Simulation summary

HSE06 + Boltzmann transport with a constant mean free path run on barium cadmium antimonide (Ba3Cd2Sb4) [C2/m, No. 12], r2SCAN structure, axes b < c < a (remark: the same calculation in r2SCAN missed its lab check; without dispersion, so weakly bound layers or chains may lie too far apart; its Fermi surface is small, so slight doping could change this greatly; this method found a gap on its coarse mesh, which may be false; so anisotropic that a polycrystal's value can lie far from the mean) finished: nH(295 K) from the magnitude of the mean Hall coefficient = 0.0264 ×10²² cm⁻³, Hall mobility at 295 K divided by the mean free path in nm = 7.30 cm2/V·s
r2SCAN + SOC + Boltzmann transport with a constant mean free path run on Chevrel-phase YMo6S8 [R-3, No. 148], r2SCAN structure (remark: the same calculation in r2SCAN missed its lab check; so anisotropic that a polycrystal's value can lie far from the mean) finished: nH(295 K) from the magnitude of the mean Hall coefficient = 0.369 ×10²² cm⁻³, Hall mobility at 295 K divided by the mean free path in nm = 3.51 cm2/V·s
HSE06 + Boltzmann transport with a constant mean free path run on cubic CaAuBi, r2SCAN structure (remark: the same calculation in r2SCAN missed its lab check; without dispersion, so weakly bound layers or chains may lie too far apart; its Fermi surface is small, so slight doping could change this greatly) finished: nH(295 K) from the magnitude of the mean Hall coefficient = 0.0337 ×10²² cm⁻³, Hall mobility at 295 K divided by the mean free path in nm = 10.1 cm2/V·s
HSE06 + Boltzmann transport with a constant mean free path run on Zr2InN [P63/mmc], r2SCAN structure (remark: the same calculation in r2SCAN missed its lab check) finished: nH(295 K) from the magnitude of the mean Hall coefficient = 1.65 ×10²² cm⁻³, Hall mobility at 295 K divided by the mean free path in nm = 2.07 cm2/V·s
r2SCAN + SOC + Boltzmann transport with a constant mean free path run on intermetallic ScNiGa2 [Cmcm, No. 63], r2SCAN structure, axes a < c < b (remark: the same calculation in r2SCAN missed its lab check) finished: nH(295 K) from the magnitude of the mean Hall coefficient = 1.87 ×10²² cm⁻³, Hall mobility at 295 K divided by the mean free path in nm = 2.14 cm2/V·s
r2SCAN + Boltzmann transport with a constant mean free path run on copper tin sulfide (Cu5Sn2S7) [C2, No. 5], r2SCAN structure, axes b < c < a (remark: this method missed its lab check) finished: nH(295 K) from the magnitude of the mean Hall coefficient = 0.533 ×10²² cm⁻³, Hall mobility at 295 K divided by the mean free path in nm = 3.24 cm2/V·s
r2SCAN + Boltzmann transport with a constant mean free path run on intermetallic K3Au5In [Imma, No. 74], r2SCAN structure, axes a < c < b (remark: this method missed its lab check) finished: nH(295 K) from the magnitude of the mean Hall coefficient = 0.507 ×10²² cm⁻³, Hall mobility at 295 K divided by the mean free path in nm = 3.27 cm2/V·s
PBEsol + Boltzmann transport with a constant mean free path run on hafnium cobalt germanide (HfCo6Ge6) [P6/mmm, No. 191], r2SCAN structure (remark: the same calculation in r2SCAN missed its lab check; so anisotropic that a polycrystal's value can lie far from the mean) finished: nH(295 K) from the magnitude of the mean Hall coefficient = 3.08 ×10²² cm⁻³, Hall mobility at 295 K divided by the mean free path in nm = 1.25 cm2/V·s
LAK + Boltzmann transport with a constant mean free path run on intermetallic Y2CoGa8 [P4/mmm, No. 123], r2SCAN structure (remark: the same calculation in r2SCAN missed its lab check; so anisotropic that a polycrystal's value can lie far from the mean) finished: nH(295 K) from the magnitude of the mean Hall coefficient = 1.87 ×10²² cm⁻³, Hall mobility at 295 K divided by the mean free path in nm = 2.25 cm2/V·s
PBEsol + Boltzmann transport with a constant mean free path run on yttrium osmium boride (YOsB4) [Pbam, No. 55], r2SCAN structure, axes c < a < b (remark: the same calculation in r2SCAN missed its lab check) finished: nH(295 K) from the magnitude of the mean Hall coefficient = 0.757 ×10²² cm⁻³, Hall mobility at 295 K divided by the mean free path in nm = 3.01 cm2/V·s
r2SCAN + Boltzmann transport with a constant mean free path run on L12 TaIr3, r2SCAN structure (remark: this method missed its lab check; the bands' parts of the mean Hall coefficient nearly cancel, so unequal scattering could change even its sign) finished: nH(295 K) from the magnitude of the mean Hall coefficient = 18.4 ×10²² cm⁻³, Hall mobility at 295 K divided by the mean free path in nm = 0.246 cm2/V·s
LAK + Boltzmann transport with a constant mean free path run on Sr3In11 [Immm], r2SCAN structure, axes a < b < c (remark: the same calculation in r2SCAN missed its lab check) finished: nH(295 K) from the magnitude of the mean Hall coefficient = 6.10 ×10²² cm⁻³, Hall mobility at 295 K divided by the mean free path in nm = 0.496 cm2/V·s
LAK + Boltzmann transport with a constant mean free path run on Y2Ni12P7 [P-6], r2SCAN structure (remark: the same calculation in r2SCAN missed its lab check; so anisotropic that a polycrystal's value can lie far from the mean) finished: nH(295 K) from the magnitude of the mean Hall coefficient = 1.23 ×10²² cm⁻³, Hall mobility at 295 K divided by the mean free path in nm = 1.83 cm2/V·s
HSE06 + Boltzmann transport with a constant mean free path run on intermetallic La2Rh7 [R-3m, No. 166], r2SCAN structure (remark: the same calculation in r2SCAN missed its lab check; so anisotropic that a polycrystal's value can lie far from the mean) finished: nH(295 K) from the magnitude of the mean Hall coefficient = 5.28 ×10²² cm⁻³, Hall mobility at 295 K divided by the mean free path in nm = 0.909 cm2/V·s
HSE06 + Boltzmann transport with a constant mean free path run on D022 NbPd3, r2SCAN structure (remark: the same calculation in r2SCAN missed its lab check) finished: nH(295 K) from the magnitude of the mean Hall coefficient = 3.56 ×10²² cm⁻³, Hall mobility at 295 K divided by the mean free path in nm = 1.19 cm2/V·s
LAK + Boltzmann transport with a constant mean free path run on Zr6PtSb2 [P-62m], r2SCAN structure (remark: the same calculation in r2SCAN missed its lab check; so anisotropic that a polycrystal's value can lie far from the mean) finished: nH(295 K) from the magnitude of the mean Hall coefficient = 0.585 ×10²² cm⁻³
LAK + Boltzmann transport with a constant mean free path run on Au3Zn [Cmce], r2SCAN structure, axes c < b < a (remark: the same calculation in r2SCAN missed its lab check) finished: nH(295 K) from the magnitude of the mean Hall coefficient = 3.51 ×10²² cm⁻³, Hall mobility at 295 K divided by the mean free path in nm = 1.07 cm2/V·s
r2SCAN + SOC + Boltzmann transport with a constant mean free path run on intermetallic ZrRhSn [P-62c, No. 190], r2SCAN structure (remark: the same calculation in r2SCAN missed its lab check; so anisotropic that a polycrystal's value can lie far from the mean) finished: nH(295 K) from the magnitude of the mean Hall coefficient = 0.508 ×10²² cm⁻³, Hall mobility at 295 K divided by the mean free path in nm = 3.47 cm2/V·s
HSE06 + Boltzmann transport with a constant mean free path run on intermetallic CaCu4In [F-43m, No. 216], r2SCAN structure (remark: the same calculation in r2SCAN missed its lab check; the mean Hall coefficient's sign depends on the scattering that is assumed) finished: nH(295 K) from the magnitude of the mean Hall coefficient = 5.69 ×10²² cm⁻³, Hall mobility at 295 K divided by the mean free path in nm = 0.963 cm2/V·s
r2SCAN + SOC + Boltzmann transport with a constant mean free path run on intermetallic CaNiIn4 [Cmcm, No. 63], r2SCAN structure, axes a < c < b (remark: the same calculation in r2SCAN missed its lab check) finished: nH(295 K) from the magnitude of the mean Hall coefficient = 3.32 ×10²² cm⁻³, Hall mobility at 295 K divided by the mean free path in nm = 1.15 cm2/V·s
r2SCAN + Boltzmann transport with a constant mean free path run on Y2Ir3Ge5 [Ibam], r2SCAN structure, axes c < a < b (remark: this method missed its lab check; the bands' parts of the mean Hall coefficient nearly cancel, so unequal scattering could change even its sign) finished: nH(295 K) from the magnitude of the mean Hall coefficient = 1.64 ×10²² cm⁻³, Hall mobility at 295 K divided by the mean free path in nm = 1.26 cm2/V·s
r2SCAN + Boltzmann transport with a constant mean free path run on Ge1 Sb3 Zr5 [P63/mcm, No. 193], r2SCAN structure (remark: this method missed its lab check) finished: nH(295 K) from the magnitude of the mean Hall coefficient = 0.525 ×10²² cm⁻³, Hall mobility at 295 K divided by the mean free path in nm = 4.73 cm2/V·s
r2SCAN + Boltzmann transport with a constant mean free path run on BaPtSi3 [I4mm], r2SCAN structure (remark: this method missed its lab check) finished: nH(295 K) from the magnitude of the mean Hall coefficient = 3.47 ×10²² cm⁻³, Hall mobility at 295 K divided by the mean free path in nm = 1.08 cm2/V·s
HSE06 + Boltzmann transport with a constant mean free path run on niobium boride (Nb5B6) [Cmmm, No. 65], r2SCAN structure, axes a < c < b (remark: the same calculation in r2SCAN missed its lab check) finished: nH(295 K) from the magnitude of the mean Hall coefficient = 2.15 ×10²² cm⁻³, Hall mobility at 295 K divided by the mean free path in nm = 2.24 cm2/V·s